Simulation summary

Within HSE, Ge on Ga's site next to interstitial N in wurtzite GaN [P63mc] (charge +1, spin 1/2, about C1 symmetry, nucleus: N with 1 N at 1.33 Å, 1 Ge at 1.80 Å and 1 Ga at 1.91 Å, part of the defect, 1.33 Å from the atom with the most spin) is found to have an a_iso(¹⁴N) of 8.70 MHz, a nitrogen-14 anisotropic hyperfine parameter (A∥ − a)/2 of 15.5 MHz, a ¹⁴N nuclear quadrupole coupling constant of -4.48 MHz, an EFG asymmetry (Vxx − Vyy)/Vzz of 0.38, an atomic spin population (Voronoi partitioning) of 0.282 electrons and a s contribution to the site's PAW-sphere spin magnetisation of 0.006 electrons.